BaCaLaNbO6 [I-4] / r²SCAN+D3(BJ)-ATM / mean electronic relative permittivity: 4.465 / long-wavelength refractive index (mean over directions): 2.113 / birefringence (extraordinary less ordinary index): 0.033
Cs4Sn4BrCl11 [Pm] / r²SCAN+D3(BJ) / mean electronic relative permittivity: 3.436 / long-wavelength refractive index (mean over directions): 1.853
indium gallium phosphide In4GaP5 [I-4] / DFT (PBEsol) (remark: doubtful) / mean electronic relative permittivity: 11.35 / mean lattice thermal conductivity at 300 K: 35.00 W/(m K) / lattice thermal conductivity across the c axis at 300 K: 35.24 W/(m K) / lattice thermal conductivity along the c axis at 300 K: 34.52 W/(m K) / mean lattice thermal conductivity at 300 K with a single isotope of each element: 35.34 W/(m K) / long-wavelength refractive index (mean over directions): 3.369
PoAlGaO4 [I-4m2] / BLYP (remark: doubtful) / mean electronic relative permittivity: 3.662 / long-wavelength refractive index (mean over directions): 1.914
SnGe3O8 [Immm] / r²SCAN+D3(BJ) / mean electronic relative permittivity: 4.098 / long-wavelength refractive index (mean over directions): 2.024
calcium magnesium sulfide CaMg2S3 [Immm] / DFT (PBEsol) / mean electronic relative permittivity: 5.499 / long-wavelength refractive index (mean over directions): 2.345
Sr4Te3S [Pm-3m] / DFT (PBEsol) / mean electronic relative permittivity: 5.938 / long-wavelength refractive index (mean over directions): 2.437 / birefringence (extraordinary less ordinary index): 0.000
Cs2TeS2 [Cmc2_1] / r2SCAN meta-GGA / mean electronic relative permittivity: 4.372 / long-wavelength refractive index (mean over directions): 2.091
Ba2SrH3O3Br3 [R3] / r²SCAN+D3(BJ) / mean electronic relative permittivity: 3.028 / long-wavelength refractive index (mean over directions): 1.740 / birefringence (extraordinary less ordinary index): -0.044
MgCdSeS [Pmm2] / r2SCAN meta-GGA / mean electronic relative permittivity: 6.780 / long-wavelength refractive index (mean over directions): 2.604
MgSc2SiO6 [R3] / r²SCAN+D3(BJ)-ATM / mean electronic relative permittivity: 3.871 / long-wavelength refractive index (mean over directions): 1.968 / birefringence (extraordinary less ordinary index): -0.056
beryllium cadmium mercury telluride Be2CdHgTe4 [I-4] / DFT (PBEsol) (remark: doubtful) / mean electronic relative permittivity: 9.519 / mean lattice thermal conductivity at 300 K: 3.581 W/(m K) / lattice thermal conductivity across the c axis at 300 K: 3.815 W/(m K) / lattice thermal conductivity along the c axis at 300 K: 3.112 W/(m K) / mean lattice thermal conductivity at 300 K with a single isotope of each element: 3.636 W/(m K) / long-wavelength refractive index (mean over directions): 3.085